DFT results

MACE-MPA-0 (machine-learned potential) predicts that a (010)-oriented surface of Zn2MgO3 (space group Cc, #9) (14.5 Å slab) has a surface energy of 1.13 J m⁻².

mBEEF predicts that the (100) surface of FrCdP (space group P4/nmm) (11.2 Å film) (remark: doubtful: it includes the strain energy of another functional's geometry) has a surface energy of 0.34 J m⁻².